First-principles data

r2SCAN+rVV10 gives Ag2GeTeS2 (space group Imm2) a centroid of the occupied Te 5s PDOS (E_VBM = 0) of -11.60 eV, a per-atom electron population of the occupied Te(5p) states of 4.3, a centroid of the occupied Te 5p PDOS (E_VBM = 0) of -3.09 eV, a per-atom electron population of the occupied S(3p) states of 4.8 and a centroid of the occupied S 3p PDOS (E_VBM = 0) of -3.51 eV. r2SCAN+rVV10 gives K2CaSn2S4 (space group C2/m) a centroid of the occupied S 3p PDOS (E_VBM = 0) of -2.63 eV. r2SCAN+U+rVV10 gives MnPaBr6 (space group R-3) a centroid of the occupied Br 4p PDOS (E_VBM = 0) of -3.37 eV. r2SCAN+rVV10 predicts that Ba4GeP4 (space group P-43n) has a centroid of the occupied P 3p PDOS (E_VBM = 0) of -1.27 eV. r2SCAN+rVV10 gives Tl4SeCl2 (space group I-42d) a centroid of the occupied Cl 3p PDOS (E_VBM = 0) of -3.17 eV. r2SCAN+U gives Rb2LiUCl6 (space group Fm-3m) a centroid of the occupied Cl 3p PDOS (E_VBM = 0) of -4.27 eV. r2SCAN+U+rVV10 predicts that InCrSn2Cl8 (space group P-1) has a centroid of the occupied Sn 5s PDOS (E_VBM = 0) of -4.59 eV, a per-atom electron population of the occupied Sn(5p) states of 1.3, a per-atom electron population of the occupied Cl(3p) states of 5.4 and a centroid of the occupied Cl 3p PDOS (E_VBM = 0) of -2.67 eV. r2SCAN+U+rVV10 predicts that RbPbCrCl6 (space group P312) has a centroid of the occupied Cr 3d PDOS (E_VBM = 0) of -2.30 eV, a per-atom electron population of the occupied Cl(3p) states of 5.5 and a centroid of the occupied Cl 3p PDOS (E_VBM = 0) of -1.93 eV. r2SCAN+rVV10 gives Ba2MnThSe5 (space group Cmc21) a centroid of the occupied Th 5f PDOS (E_VBM = 0) of -1.38 eV, a per-atom electron population of the occupied Se(4p) states of 5.0 and a centroid of the occupied Se 4p PDOS (E_VBM = 0) of -1.87 eV. r2SCAN+rVV10 predicts that Ac(SH)S (space group P21/c) has a centroid of the occupied S 3p PDOS (E_VBM = 0) of -1.50 eV. r2SCAN+rVV10 predicts that K2NaInI6 (space group R3) has a centroid of the occupied I 5p PDOS (E_VBM = 0) of -0.99 eV. r2SCAN+rVV10 gives WMo3Se4S4 (space group P3m1) a centroid of the occupied S 3p PDOS (E_VBM = 0) of -4.17 eV.